CaClI (C2/m), pressure: 1 GPa by PBE0 -> calculated electronic band gap 6.2 eV
yttrium scandium carbide YSc5C4 (C2/m) by HISS -> calculated electronic band gap 0.0 eV
Nb2GaC MAX phase (P63/mmc), +0.75% biaxial strain in the (0001) plane by HSE -> calculated electronic band gap 0.0 eV
intermetallic Cr3Al (Pm-3n), using the Cr3Si cell parameters by GGA-PBEsol -> calculated electronic band gap 0.0 eV